Compound	Case	Theory	Remark	C_Q (e²qQ/h) of ¹⁷O [MHz]
amorphous InGaZnO4	O atom (bonded to 2 In and 1 Zn; 2.81 Å from the defect) at an O vacancy holding one H (charge -1; as H on metal; the missing O was bonded to 1 In, 1 Ga and 1 Zn; nearest metals Zn at 2.0 Å, In at 2.1 Å, Ga at 2.2 Å, Ga at 2.6 Å and Ga at 2.9 Å)	LAK on r²SCAN geometries	such values missed their lab check; a learned potential made the glass; it may ionize in a larger cell; metals trap two of the electrons, and in HSE06 such forms are almost never as stable as charge +1	4.98